Ti2Ta5 (I4/mmm), (100) surface, 8.2 Å film by HSE06 => electron work function 3.57 eV
ThIrBi, thin (110)-oriented layer, about 7 Å thick, with La for the outermost Th by optB86b-vdW => electron work function 3.50 eV
ZrCo2As2(100) (P4/nmm), 4.0 Å film by PBEsol => electron work function 4.43 eV
Al2BAs3, thin (010)-oriented layer, about 11 Å thick (on the ordered crystal's own axes), with Sb for the outermost As by PBEsol+D3 => electron work function 3.90 eV
Au4Al(001) (I4/m), 9.5 Å film by r2SCAN => electron work function 4.47 eV
PtNiCu6 (C2/m), (010) surface, 9.1 Å film by WC => electron work function 4.90 eV
V8Mo4Cr(001) (C2/m), 9.1 Å film by WC => electron work function 3.54 eV
IrPTe, thin (100)-oriented layer, about 10 Å thick (on the ordered crystal's own axes), with S for the outermost Te by LDA => electron work function 5.15 eV
Nb5Pd2(100) (I4/mmm), 4.9 Å film by rev-vdW-DF2 => electron work function 4.02 eV
VGeO4(110) (I41md), 4.4 Å film by PBEsol => electron work function 5.54 eV
Pt8Te(001) (I4/mmm), 4.0 Å film by HSE06 => electron work function 5.37 eV
ScSe5 (Cmcm), free-standing 2D crystal, 1 layer by r²SCAN+rVV10+SOC (remark: doubtful) => electron work function 5.73 eV